formula  symmetry  system  theory  cell volume per atom [Å^3/atom]
VSn3S7Se  P3m1  -1% biaxial strain in the (0001) plane  rev-vdW-DF2  21.9